Calculated properties

* ZrB₂ [#191], K in solid solution, chemical-potential range limited by precipitation of the pure elements or by vacancies forming spontaneously, without other compounds as competing phases: r²SCAN (remark: this method missed its lab check; may not be converged with the cell's size; this route is in doubt) equilibrium activation energy of diffusion by Zr vacancies, from its most stable site (Zr-rich) 10.54 eV, equilibrium activation energy of diffusion by Zr vacancies, from its most stable site (B-rich) 7.34 eV
* ZrSi₂ [#63], Sc in solid solution, chemical-potential range limited by precipitation of the pure elements or by vacancies forming spontaneously, without other compounds as competing phases: PBEsol on r²SCAN geometries (remark: the same calculation in r2SCAN missed its lab check) equilibrium activation energy of diffusion by Zr vacancies, from its most stable site (Zr-rich) 9.24 eV, equilibrium activation energy of diffusion by Zr vacancies, from its most stable site (Si-rich) 6.55 eV
* ZrN [Fm-3m], dissolved K, rich limits set by the pure elements or spontaneous vacancies, ignoring other compounds: r²SCAN (remark: this method missed its lab check) equilibrium activation energy of diffusion by Zr vacancies, from its most stable site (Zr-rich) 6.32 eV, equilibrium activation energy of diffusion by Zr vacancies, from its most stable site (N-rich) 4.11 eV
* ZrC [#225], Mn in solid solution, chemical-potential range limited by precipitation of the pure elements or by vacancies forming spontaneously, without other compounds as competing phases: optB86b-vdW on r²SCAN geometries (remark: the same calculation in r2SCAN missed its lab check; this route is in doubt) equilibrium activation energy of diffusion by Zr vacancies, from its most stable site (Zr-rich) 10.98 eV, equilibrium activation energy of diffusion by C vacancies, from its most stable site (Zr-rich) 3.39 eV, equilibrium activation energy of diffusion by Zr vacancies, from its most stable site (C-rich) 9.79 eV, equilibrium activation energy of diffusion by C vacancies, from its most stable site (C-rich) 6.95 eV